DFT results

According to HISS, near-interfacial V_O defect containing 2 added Cl atoms, a-Al2O3 on a-InGaZnO4 (distance from interface 1 into the amorphous Al2O3: 0.6 Å) (remark: one site in one model; a metastable level in HSE06; the same calculation in HSE06 missed its lab check) has a +2/+1 CTL referenced to the VBM of amorphous InGaZnO4 of 1.98 eV.
At the TASK level, near-interfacial O_i defect in an a-SiO2/a-InGaZnO4 stack (2.9 Å into the amorphous InGaZnO4 from interface 2, bonded to 2 O + 1 Zn at charge +2, bonded to 1 In + 1 Si + 2 Zn at charge -2) (remark: one site in one model; a metastable level in HSE06; its depth differs with its charge; the same calculation in HSE06 missed its lab check) shows a 0/-1 CTL referenced to the VBM of amorphous InGaZnO4 of 1.05 eV.